Calculated properties

Calculations on the (100) surface of Hf4Ru3Ir (I4/mmm) (11.4 Å film) with DFT (PBEsol) yield a N(E) within ~0.2 eV of E$_F$ of 0.516 states/eV per atom.
With DFT (PBEsol), we obtain for HfMgAs$_2$ (R$\bar{3}$m) a N(E) within ~0.2 eV of E$_F$ of 0.196 states/eV per atom and a ⟨v$_F$⟩ of 6.277 10⁵ m/s.
Calculations on ordered CoGa$_{0.8}$Al$_{0.2}$(101) (P4/mmm) (d$_{slab}$ = 11.1 Å) with DFT (PBEsol) yield a N(E) within ~0.2 eV of E$_F$ of 0.662 states/eV per atom, a degree of spin polarisation around E$_F$ of -8.17 % and a largest atomic spin magnetic moment of 1.326 μB.
With DFT (r2SCAN), we obtain for Pd$_3$CoFe$_2$(110) (P4/mmm) (d$_{slab}$ = 7.5 Å) a N(E) within ~0.2 eV of E$_F$ of 0.804 states/eV per atom, a degree of spin polarisation around E$_F$ of -64.61 % and a largest atomic spin magnetic moment of 3.417 μB.
With DFT (PBEsol), we obtain for a slab cut parallel to the (001) plane of AlCo$_6$Fe$_5$ (roughly 12 Å in thickness, a {110} face of the cubic parent, outermost cobalt substituted with nickel) a N(E) within ~0.2 eV of E$_F$ of 0.787 states/eV per atom, a degree of spin polarisation around E$_F$ of -57.33 % and a largest atomic spin magnetic moment of 3.019 μB.
With OFR2, we obtain for AlAg$_2$ (C2/m) a N(E) within ~0.2 eV of E$_F$ of 0.278 states/eV per atom.
Calculations on GaNiPt(110) (C2/m) (d$_{slab}$ = 10.2 Å) with optPBE-vdW yield a N(E) within ~0.2 eV of E$_F$ of 0.592 states/eV per atom.
Calculations on Sn$_2$Au$_2$LaBa(11$\bar{2}$0) (P$\bar{3}$m1) (d$_{slab}$ = 7.2 Å) with hybrid DFT (HSE06) yield a N(E) within ~0.2 eV of E$_F$ of 0.472 states/eV per atom.
Calculations on PdRbF$_6$(11$\bar{2}$0) (R$\bar{3}$m) (d$_{slab}$ = 7.7 Å) with vdW-DF3-opt1 yield a N(E) within ~0.2 eV of E$_F$ of 1.520 states/eV per atom.
Calculations on a (100) film of ScHfCu (about 8 Å thick, with Au for the outermost Cu) with DFT (PBEsol) (remark: doubtful) yield a N(E) within ~0.2 eV of E$_F$ of 1.175 states/eV per atom and a largest atomic spin magnetic moment of 0.247 μB.
With hybrid DFT (HSE06), we obtain for AlTi$_5$Sb$_2$(101) (I4/mcm) (d$_{slab}$ = 4.6 Å) a N(E) within ~0.2 eV of E$_F$ of 0.777 states/eV per atom.
Calculations on a slab cut parallel to the (001) plane of InRuO$_4$ (around 8 Å in thickness, indices relative to the ordered structure's axes, outermost O exchanged for S) with DFT (r2SCAN) yield a N(E) within ~0.2 eV of E$_F$ of 0.387 states/eV per atom, a degree of spin polarisation around E$_F$ of -23.73 % and a largest atomic spin magnetic moment of 0.607 μB.
With hybrid DFT (HSE06), we obtain for a (11-20) film of Pt7Ni2 (about 7 Å thick ({211} on the underlying cubic axes), with Au for the outermost Pt) a N(E) within ~0.2 eV of E$_F$ of 0.352 states/eV per atom, a degree of spin polarisation around E$_F$ of -20.57 % and a largest atomic spin magnetic moment of 1.488 μB.
Calculations on the (110) surface of SrCa3Zn2 (P4mm) (10.5 Å film) with hybrid DFT (HSE06) (remark: doubtful) yield a N(E) within ~0.2 eV of E$_F$ of 0.798 states/eV per atom.
With DFT (PBEsol), we obtain for Zn$_5$NbZr$_4$ (P4/mmm) a N(E) within ~0.2 eV of E$_F$ of 0.558 states/eV per atom.
Calculations on LaBa$_4$O$_5$(100) (I4) (d$_{slab}$ = 4.3 Å) with DFT (r2SCAN) yield a N(E) within ~0.2 eV of E$_F$ of 0.267 states/eV per atom.
With DFT (r2SCAN), we obtain for Ni$_2$Pt$_4$Fe$_3$(100) (C2/m) (d$_{slab}$ = 7.8 Å) a N(E) within ~0.2 eV of E$_F$ of 0.684 states/eV per atom.
With WC, we obtain for SnSc$_5$Te$_5$(010) (C2/m) (d$_{slab}$ = 8.7 Å) a N(E) within ~0.2 eV of E$_F$ of 0.398 states/eV per atom.
With HSEsol, we obtain for Ga$_6$Cu$_8$Ni(10$\bar{1}$1) (R$\bar{3}$) (d$_{slab}$ = 11.0 Å) a N(E) within ~0.2 eV of E$_F$ of 0.265 states/eV per atom.
With DFT (r2SCAN), we obtain for the (001) surface of WPd4 (I4/m) (5.7 Å film) a N(E) within ~0.2 eV of E$_F$ of 0.867 states/eV per atom.
Calculations on ZnIrCrTi(110) (F$\bar{4}$3m) (d$_{slab}$ = 4.3 Å) with DFT (LDA) yield a N(E) within ~0.2 eV of E$_F$ of 0.890 states/eV per atom, a degree of spin polarisation around E$_F$ of -6.66 % and a largest atomic spin magnetic moment of 2.877 μB.
With EV93, we obtain for TiVMo2N4 (P3m1) a N(E) within ~0.2 eV of E$_F$ of 0.529 states/eV per atom.
Calculations on ordered Ta$_{0.5}$Nb$_{1.5}$CN(11$\bar{2}$0) (P$\bar{6}$m2) (d$_{slab}$ = 6.0 Å) with DFT (r2SCAN) yield a N(E) within ~0.2 eV of E$_F$ of 0.520 states/eV per atom.
Calculations on a slab cut parallel to the (10$\bar{1}$1) plane of Sn$_5$Pt$_2$ (thickness ~8 Å, Pb replacing the outermost Sn atoms) with hybrid DFT (HSE06) yield a N(E) within ~0.2 eV of E$_F$ of 0.327 states/eV per atom.